Calculated properties

| compound | symmetry | system | functional | remark | result |
|---|---|---|---|---|---|
| Ca-doped polar orthorhombic HfO₂ (Pca2₁) with Ca on 9.38% of cation sites and charge-compensating vacancies on 4.69% of O sites | - | fully relaxed, single Hf₂₉Ca₃O₆₁ SQS | DFT-PBEsol | not checked against measurements; the polar phase is strongly distorted; a more distorted form of the stress-free polar phase is lower | Hill average of the bulk modulus, K_H 193 GPa; G_VRH 80 GPa |
| H-passivated Si(001)-2×1, except at the reaction site, with a single subsurface C atom just below that site | - | reaction Cl* + H* → HCl(g) (recombinative desorption) at neighbouring atoms of two dimers in one row (Si-Cl and Si-H), periodic surface cell, 2.36 nm² | r2SCAN+rVV10 | the saddle may be that of another motion | transition-state interatomic distance of the Cl–H bond made in the reaction 1.36 Å; transition-state interatomic distance of the Si–H bond broken in the reaction 2.21 Å; transition-state interatomic distance of the Si–Cl bond broken in the reaction 3.75 Å; lower bound on the imaginary frequency of the transition state 18 1/cm |
| CH₃OH(a) → CH₃O(a) + H(a) on the Mo(110) surface with a preadsorbed fluorine density of 10.7 atoms/nm² | - | cell cross-section 1.12 nm^2 | rev-vdW-DF2 | not checked against measurements; the layer rearranges into a lower form than its reference; the layer has a lower arrangement that the search missed | reaction energy at infinite separation of the adsorbed species -1.25 eV |
| substitutional H on the O site in the TiN(111)/m-HfO₂(001)/TiN(111) metal–insulator–metal stack | - | 2.0 Å from the outermost atomic plane of the electrode at interface 1, coordinated by 2 Hf and 1 Ti, 6.3×10¹³ cm⁻² | LAK | one site in one model | number of electrons the electrode gains from the defect, from Bader analysis 0.00; q_B(H), the net Bader charge -0.75 e |
| amorphous InGaZnO₄ with a low mass density of 5.24 g cm⁻³ | - | In atom (bonded to 6 O at 2.12 to 2.29 Å), pristine, quenched model 7 | LAK on r2SCAN geometries | such values missed their lab check, which had only other elements; a learned potential made the glass | ¹¹⁵In C_Q 180 MHz |
| H-terminated Si(111) (one H per surface Si atom) | - | etch step (*Si)2Si(OH)2 + H2O(g) → (*Si)Si(OH)3 + *SiH (H2O breaking the Si-Si back bond; once the site has reacted with 1 H2O), supercell cross-section 1.15 nm² | HSE06-D3(BJ)//r2SCAN+rVV10 | r2SCAN+rVV10 missed its lab check on barriers | reaction barrier measured from the adsorbed initial state 1.32 eV; barrier height relative to the separated reactants 0.87 eV; E_a (reverse) 1.44 eV |
| WO(OH) surface species on an WSi₂(112) slab (tetragonal, Si-terminated) | - | - | rev-vdW-DF2 | some starts fell apart, so it may be short-lived | nearest surface Si distance from adsorbate W 2.53 Å; nearest-neighbor distance from adsorbate W to surface W 3.24 Å; nearest surface Si distance from adsorbate O 1.68 Å; largest W-O bond length inside the adsorbate 1.96 Å; d_O–H of the adsorbed species 0.97 Å |
| tantalum disilicide (TaSi₂) | P6₂22 | randomly located tantalum vacancy defects (V_Ta), 10% of Ta sites, equivalent to 3.2 per 100 total lattice sites, no thermal vibrations, isotropic average | r2SCAN + Kubo-Greenwood on PBEsol geometries | not checked against measurements | electrical resistivity in the T → 0 limit 141 micro-ohm cm; residual resistivity per unit defect concentration 44 μΩ cm per % of sites |
| isolated neutral V–Re atom pair | - | lowest-energy state found, classical scattering from the repulsive branch, as a function of c.m. collision energy | scalar-relativistic LDA | not checked against measurements | MTCS at 100 eV 3.77 Å²; MTCS at 300 eV 2.55 Å²; MTCS at 1000 eV 1.50 Å²; MTCS at 3000 eV 0.819 Å² |
| reaction MoH2(Cp)* → MoH(Cp)* + H* on Si-terminated hexagonal MoSi2(10-11) | - | - | harmonic transition-state theory on r2SCAN+rVV10//rev-vdW-DF2 | the same calculation in rev-vdW-DF2 missed its lab check on barriers | log10(k_1/s⁻¹), forward step, T = 200 °C 10.4; log10(k_1/s⁻¹), forward step, T = 300 °C 10.9; log10(k_1/s⁻¹), forward step, T = 400 °C 11.3; log10 of the reverse rate constant in s⁻¹ at 300 °C, per site at unit coverages 8.5 |
| cubic rocksalt (B1) Al₀.₈₃Sc₀.₁₇N with 2.08% indium substitution on the cation sublattice | - | fully relaxed, single Al₃₉Sc₈InN₄₈ SQS | r2SCAN+rVV10 | - | CN_eff(Al) 5.9; mean bond distance of Al to its bonded neighbours 2.048 Å; CN_eff(Sc) 5.9; mean bond distance of Sc to its bonded neighbours 2.142 Å; CN_eff(In) 5.9; mean bond distance of In to its bonded neighbours 2.159 Å |
| elementary step CCC* → C2* + C* on NbSi₂(10-12) with Si termination | - | - | harmonic transition-state theory on optB88-vdW//rev-vdW-DF2 | the same calculation in rev-vdW-DF2 missed its lab check on barriers; the saddle has no imaginary mode on a rigid slab; the barrier may be too low, as DFT didn't follow the whole path | log10 of the reverse rate constant in s⁻¹ at 300 °C, per site at unit coverages 2.0 |
| gallium(III) arsenide (GaAs) | - | Cu_Ga, charge state -2 | DFT-r2SCAN | such values missed their lab check, which had only other elements; one k-point can split like atoms by about 0.3 eV | initial-state Ga 2p core-level binding-energy shift relative to the perfect crystal, averaged over 11 atoms 4.0 Å from the defect center -0.56 eV |
| bixbyite indium sesquioxide | - | Mo_In, In site, CN = 6 (O), d_avg = 2.19 Å, M = 1 μB (q = +2), 2 μB (q = +1), metastable at q = +2 | DD-r2SCAN | the host also self-traps holes; from an extrapolated curve; such barriers missed their lab check, and real ones can be far lower | classical barrier to hole trapping by the defect in charge state +1, from configuration-coordinate curves 0.62 eV |
| clean Si(001)-2×1 at an in-plane strain of −1.5% | - | reaction As (adatom) + Si (top layer) → As (top layer) + Si (adatom) (an adatom's exchange into the top layer), periodic surface cell, 2.29 nm² | rev-vdW-DF2//r2SCAN+rVV10 | not checked against measurements | reaction energy ΔE -0.02 eV; reaction energy to the product at the most stable site found -0.36 eV |
| aqueous cleavage of the Si-O bond of Si(CH3)3-OSi(OH)3 (a cluster model of a silylated oxide or low-k film) by H2O2 (keeping its O-O bond) | - | associative pathway, 3 additional explicit waters, etchant concentration 1 mol/L | ωB97M-V/SMD//B3LYP-D4 | this method missed its lab check | gas-phase electronic energy term in the Gibbs free energy barrier ΔG‡ at 25 °C 54.9 kJ/mol; continuum solvation contribution to the Gibbs energy of activation at 25 °C 14.3 kJ/mol; zero-point energy contribution to the Gibbs free energy of activation at 25 °C 7.5 kJ/mol; thermal enthalpy correction to ΔG‡ (excluding ZPE) at 25 °C -4.0 kJ/mol; −TΔS‡ at 25 °C 64.0 kJ/mol |
| La-doped polar orthorhombic Hf₀.₅Zr₀.₅O₂ (Pca2₁) with La on 6.25% of cation sites and charge-compensating vacancies on 1.56% of O sites | - | (001) film, -3% biaxial strain, one Hf₁₅Zr₁₅La₂O₆₃ SQS | r2SCAN+rVV10 | not checked against measurements | mean strain-clamped static permittivity, electronic plus ionic 22.2; static dielectric constant perpendicular to the film plane at constant strain 25.3; ε_∞ (mean) 4.90; static relative permittivity ε_r along the long axis a at constant strain 19.3; κ along b (static, fixed strain) 22.1; static relative permittivity ε_r along the polar c-axis at constant strain 25.3 |
| metallic rhodium (Rh) | Fm-3m | pair of substitutional aluminum atoms on the Rh sublattice, supercell with 108 lattice sites | PBEsol on rescaled r2SCAN geometries | the same calculation in r2SCAN missed its lab check on indium's pairs in Cu and Ag | E_b of the most stable configuration found (E_b > 0 for attraction) -0.022 eV |
| Al/Rh-terminated (110) face of RhAl with one platinum atom substituted at a top-layer aluminum site | - | - | RPBE on rescaled rev-vdW-DF2 geometries | the same calculation in rev-vdW-DF2 missed its lab check on pure metals | energy to replace one aluminum atom with platinum using the elemental solids as reservoirs 1.69 eV; energy of segregation from the corresponding site 4.3 Å deep to this site (negative if favorable) -0.90 eV |
| gaseous Mo(NtBu)2Me⁻ | - | singlet, anion of: bis(tert-butylimido)(methyl)molybdenum | ωB97X-D3(BJ) | a ground state's spin is unsure | distance between the central Mo atom and a coordinating N atom 1.752 Å; distance between the central Mo atom and a coordinating C atom 2.165 Å; smallest angle between Mo–C and Mo–N bonds at the same Mo atom 118 °; largest C–Mo–N bond angle 119 °; θ(N–Mo–N) 117 ° |
| gas-phase reaction CH3CH2OH + cyclo[OSiH2OSiH2OSiH2] → CH3CH2OSiH2OSiH2OSiH2OH | - | second reactant: a molecular model of a siloxane ring of three Si; surface modeled: silica | PW6B95-D3(BJ)//ωB97X-D3(BJ) | not checked against measurements | enthalpy of reaction at 298 K -28.1 kJ/mol |
| dissociation of an isolated HfCl₃I molecule into HfCl₂I and Cl⁻ upon capture of a free electron | - | - | ωB97M-V//ωB97X-D3(BJ) | not checked against measurements | thermochemical threshold at 0 K 1.63 eV |
| the reaction Ir(acac)(CO)2(g) + 19/4 O2(g) → Ir(s) + 3 CO2(g) + 4 CO(g) + 7/2 H2O(g) | - | acac: acetylacetonate | optB88-vdW//rev-vdW-DF2 | this method missed its lab check, putting depositions too far uphill | electronic energy of reaction -15.83 eV; ΔG at 200 °C with each gas at 1 bar -19.28 eV; ΔG at 300 °C with each gas at 1 bar -19.96 eV; ΔG at 400 °C with each gas at 1 bar -20.64 eV |
| Ce-doped t-Hf₀.₅Zr₀.₅O₂ (P42/nmc, 6.25% Ce on cation sites) | - | fully relaxed, single Hf₁₅Zr₁₅Ce₂O₆₄ SQS | DFT (LDA) | the same calculation in r2SCAN+rVV10 missed its lab check | E − E_Pca2_1 23.6 meV per formula unit |